Calculated properties

formula & space group & system & theory & remark & result \\
\hline
Au1 Ca2 Pd1 & Fm-3m & - & r2SCAN & - & crystal density 7.06 g cm⁻³; energy relative to competing phases 37 meV per atom; crystal binding energy relative to isolated atoms 3.67 eV atom⁻¹; total DOS at the Fermi energy 0.51 per eV per atom \\
ScRu2Ga & P4/mmm & - & r2SCAN & - & shear modulus 79 GPa; Young's modulus E 208 GPa \\
Ag1 O13 Ta3 V2 & R-3c & - & HSE06 & - & calculated electronic band gap 3.55 eV \\
Ni4 Th3 Zr1 & Pmm2 & - & r2SCAN & - & magnetic moment 0.00 Bohr magnetons per atom \\
ZrSnO3 & P21/c & - & HSE06 & - & average volume per atom 14.3 Å^3/atom \\
Ni2 O12 Pd5 & P2/m & - & r2SCANh & - & maximum local magnetic moment 1.67 Bohr magnetons; magnetisation μ$_{0M}$ 0.00 T; energy by which FM order is favored over the best competing order -22 meV per magnetic atom \\
Ti3Pt2C2 & P-3m1 & (0001) surface & r2SCAN & - & specific surface energy 0.97 J/m² \\
(0001) C2 Zr3 surface & P-3m1 & - & r2SCAN+rVV10 & - & specific surface energy 1.75 J/m² \\
(100) C1 Hf1 N4 Sc3 Th1 surface & C2/m & - & r2SCAN & - & workfunction 1.66 eV \\
Lu1 N3 O2 P2 & P2$_{1}$/c & - & r2SCAN & - & bulk modulus B 161 GPa \\
Cu6 Ga1 Ge1 & P-6m2 & - & r2SCAN & - & E$_{form}$ -0.04 eV atom⁻¹ \\
Au1 C2 V3 & P-3m1 & ISPIN = 1 & r2SCAN & - & E$_{form}$ -0.50 eV atom⁻¹ \\
Cu2Mg5NiO8 & P4/mmm & - & r2SCAN+U & - & shear modulus 109 GPa; Young's modulus E 272 GPa \\
Hg1 La1 P2 Sn2 & P-3m1 & - & r2SCAN & - & magnetic moment 0.00 Bohr magnetons per atom \\
Li1 Nb2 O5 & Cmcm & - & r2SCAN & - & E$_{form}$ -2.75 eV atom⁻¹ \\
(10-14) Mo1 S2 Se2 W1 surface & P-6m2 & - & r2SCAN+rVV10 & may be polar & specific surface energy 1.24 J/m² \\
Al2 N4 Si1 Zn1 & I-4 & - & r2SCAN & - & E$_{form}$ -1.26 eV atom⁻¹ \\
Hg1 La2 O6 Pd1 & P2$_{1}$/c & - & r2SCAN & - & magnetic moment 0.00 Bohr magnetons per atom \\
Bi1 I1 Se1 & Pnma & - & rev-vdW-DF2 & - & magnetic moment 0.00 Bohr magnetons per atom \\
C2 N4 Th1 Zr5 & P2$_{1}$/m & - & r2SCAN & - & E$_{form}$ -1.59 eV atom⁻¹ \\
Co2 Ga3 Ni1 & P-3m1 & - & r2SCAN & - & bulk modulus B 177 GPa \\
Cd3 I5 & C2/m & - & r2SCAN+rVV10 & - & crystal density 5.47 g cm⁻³; energy relative to competing phases 23 meV per atom; crystal binding energy relative to isolated atoms 2.05 eV atom⁻¹ \\
Sc1 Te2 Zr1 & P-3m1 & - & r2SCAN & - & shear modulus 49 GPa; Young's modulus E 121 GPa \\
Cu9 Sn8 & Fmm2 & - & r2SCAN & - & shear modulus 43 GPa; Young's modulus E 111 GPa \\